[r2SCAN meta-GGA] RbNaO in P4/nmm, (100) surface, 10.1 Å film: surface energy σ = 0.47 J m⁻²
[HSE06 hybrid DFT] rock-salt plutonium monoantimonide(001), 12.3 Å thick layer (remark: doubtful: it includes the strain energy of another functional's geometry): surface energy σ = -0.36 J m⁻²
[HSE12s] Zr2Co2Cu in P4/mbm, (101) surface, 12.2 Å film (remark: doubtful: it includes the strain energy of another functional's geometry): surface energy σ = 1.95 J m⁻²
[r²SCAN+rVV10] PdCoZr4(101) in P4/mcc, #124, 6.2 Å thick layer: surface energy σ = 2.03 J m⁻²
[optPBE-vdW] Co2MoTi3Si3(010) in Amm2, #38, 16.1 Å thick layer (remark: doubtful: it includes the strain energy of another functional's geometry): surface energy σ = 2.60 J m⁻²
[r2SCAN meta-GGA] neptunium antimonide (NpSb) in Fm-3m, #225, (001)-oriented surface, 9.2 Å thick layer: surface energy σ = 0.40 J m⁻²
[HSE06 hybrid DFT] Ge9C(100) in Imm2, #44, 7.7 Å thick layer (remark: doubtful: it includes the strain energy of another functional's geometry): surface energy σ = 1.00 J m⁻²
[DFT (PBEsol)] ZnY5(110) in P4/mmm, #123, 7.5 Å thick layer: surface energy σ = 1.08 J m⁻²